r2SCAN run on Hf3Fe (Cmcm) finished: formation energy per atom = -0.01 eV per atom
r2SCAN run on Mn3Sn (P63/mmc), at 6 GPa (remark: doubtful) finished: μ_orb of the most magnetic element = 0.006 μB
r2SCAN+D3(BJ) run on CH3Cl3Sn (Pnma) (remark: doubtful) finished: mh* (harmonic average over directions) = 1.426 m_0
r2SCAN run on CrFeH (Pmma), +1.5% biaxial strain in the (100) plane, other dimensions held finished: density of states N(E) averaged over approximately EF ± 0.2 eV = 0.753 states/eV per atom, half-trace of the in-plane stress tensor (compression negative) = 9.706 GPa
PBEsol run on WTiSi2 (Pmn2_1), -2.4% biaxial strain in the (010) plane finished: density of states N(E) averaged over approximately EF ± 0.2 eV = 0.598 states/eV per atom, E_strain = 17.92 meV atom⁻¹, half-trace of the in-plane stress tensor (compression negative) = -8.228 GPa
r2SCAN run on La2AsPO8 (I-4), +2% uniaxial strain along [100], other dimensions held finished: theoretical band-gap energy = 4.87 eV
r2SCAN run on Rh7Ag (Fm-3m) finished: V/N = 14.1 Å^3/atom
HSEsol run on RbKC2 (P-1) (remark: doubtful: it includes the strain energy of another functional's geometry) finished: relative energy E_rel (reference: Pmmn ordering) = 20.50 meV atom⁻¹
MS-PBEl run on HfTiS3Se (Cm) finished: mh* (harmonic average over directions) = 0.259 m_0
r2SCAN run on cesium monouranate (Cs2UO4) (I4/mmm), +0.75% biaxial strain in the (001) plane finished: V/N = 20.9 Å^3/atom
MACE-MPA-0 (machine-learned potential) run on TiPt9Cu2 (I4/mmm), I4/mmm order with 56% unlike pairs finished: relative energy E_rel (reference: P4/mmm ordering) = -2.285 meV atom⁻¹
r2SCAN+rVV10 run on Sb2Al3PAs4 (Imm2) finished: theoretical band-gap energy = 0.00 eV
PET-MAD-S 1.6 (machine-learned potential) run on Cs2TiF2Br2Cl2 (Fmmm) finished: V/N = 30.1 Å^3/atom
SOGGA11-X run on anti-Ruddlesden–Popper Ca4Bi2O, +1.5% biaxial strain in the (100) plane finished: theoretical minimum direct band gap = 3.150 eV
HSE06 run on Mg3Cd5S8 (R3m) finished: theoretical minimum direct band gap = 2.675 eV
PET-OMAD-S (machine-learned potential) run on Ti4NiRh (P4/mmm), -3% biaxial strain in the (001) plane, other dimensions held finished: E_strain = 29.68 meV atom⁻¹, half-trace of the in-plane stress tensor (compression negative) = -11.72 GPa
SCAN run on Ba2Al2O5 (P4/mmm), at 20 GPa finished: theoretical band-gap energy = 1.36 eV
PBEsol run on BaLa2Ir (R-3m), +1% biaxial strain in the (0001) plane finished: V/N = 39.0 Å^3/atom
N12 run on PdAg3Au3In5 (P3m1) finished: V/N = 21.5 Å^3/atom
PBEsol run on Ni5In2 (Cccm), -3% biaxial strain in the (001) plane finished: density of states N(E) averaged over approximately EF ± 0.4 eV = 0.916 states/eV per atom, E_strain = 19.68 meV atom⁻¹, half-trace of the in-plane stress tensor (compression negative) = -8.012 GPa
HSE06 run on Ti2ZnGa3 (Cmmm) finished: theoretical band-gap energy = 0.00 eV
SevenNet-l3i5 (machine-learned potential) run on Cu4InGaAl2S8 (Amm2), -1% uniaxial strain along [100] finished: E_strain = 0.525 meV atom⁻¹, tension-positive uniaxial stress = -0.859 GPa
AM05 run on Ag3Co3Al (R3m), spins ferromagnetic finished: theoretical band-gap energy = 0.00 eV
LDA run on KIrS2 (P-3m1) finished: conduction-band effective mass = 0.42 m_0
LDA run on C13H11Br2N2Sb (Cm), -1% biaxial strain in the (001) plane (remark: doubtful: the cell may not be fully relaxed) finished: conduction-band effective mass = 3.56 m_0
LDA run on C3Se8 (P-1), at 1.5 GPa finished: theoretical minimum direct band gap = 1.032 eV
rMS-RPBEl run on Na2CdMnCl6 (R3) finished: conduction-band effective mass = 0.48 m_0
r2SCAN run on BaGeAs2O8 (C2/m), -0.8% biaxial strain in the (001) plane finished: cell parameter a = 8.041 Å, b-axis length = 5.295 Å, lattice constant c = 7.848 Å, mass density = 4.868 g/cm^3, average nearest-neighbor distance = 1.792 Å, shortest As–neighbor distance in the first coordination shell = 1.670 Å
PBEsol+SOC run on GdLaO3 (P6_3/mmc) finished: maximum local spin moment = 6.728 μB, magnitude of the largest atomic orbital magnetic moment = 0.026 μB
HSE06 run on Zn2SiAs3 (Cm) finished: theoretical band-gap energy = 0.00 eV
vdW-DF2 run on sulphur (S) (Cmcm), at 6 GPa (remark: doubtful) finished: mh* (harmonic average over directions) = 0.399 m_0
SCAN run on AlBSb2 (R3m) finished: density of states N(E) averaged over approximately EF ± 0.2 eV = 0.037 states/eV per atom